Calculations on Ge1 La2 O9 Zr2 (space group C2/m) with HSE06 yield a theoretical largest energy gap near the Fermi level of 5.481 eV and a theoretical energy separation between the highest filled and lowest empty states of 5.481 eV.